Computed values

| Formula | Space group | System | Method | Remark | Result |
|---|---|---|---|---|---|
| TaWGe (10-10) | #189 | slab thickness = 12.2 Å | v2-sregTM | - | electron work function 4.65 eV |
| TaWMo4P6 | #1 | V_P[0] defect (site 1 of 2), 36-atom supercell, elemental reference states | PET-OMat-S (machine-learned potential) | - | formation energy E_f 3.01 eV |
| TiRuNiAl | F-43m | neutral Ni vacancy, 32-atom cell, from the pure elements | r2SCAN+rVV10 | - | formation energy E_f 1.46 eV |
| Ta5Sb4 (001) | #87 | slab thickness = 7.0 Å | HSE06 hybrid DFT | doubtful: it includes the strain energy of another functional's geometry | surface energy σ 1.90 J m-2 |